Simulation summary

formula; symmetry; case; functional; remark; surface energy [J/m²]
(001)-oriented Co4Ge4ScSn2 surface; I-42m; 8.3-Å-thick slab; HSE06; doubtful: it includes the strain energy of another functional's geometry; 1.44
(101)-oriented Cu4RuY5 surface; P4/mmm; 10.0-Å-thick slab; BEEF-vdW; doubtful: it includes the strain energy of another functional's geometry; 1.46
V5Ru2; C2/m; (100) surface, 13.9 Å film; HISS; doubtful: it includes the strain energy of another functional's geometry; 3.60
RbGeSbBr6; P312; (11-20) surface, 7.2 Å film; HSE06; doubtful: it includes the strain energy of another functional's geometry; 0.05
(101)-oriented Co3Sc2Zr surface; P4/mmm; 11.8-Å-thick slab; HSEsol; doubtful: it includes the strain energy of another functional's geometry; 2.35
(10-10)-oriented ScZr8 surface; P6/mmm; 7.4-Å-thick slab; LDA; doubtful: it includes the strain energy of another functional's geometry; 2.17
(110)-oriented Fe5Ti4Zr surface; P4/mmm; 8.4-Å-thick slab; MACE-MPA-0 (machine-learned potential); -; 2.21
Cu2SiS3; Cmc21; (100) surface, 10.8 Å film; PBEsol; -; 0.26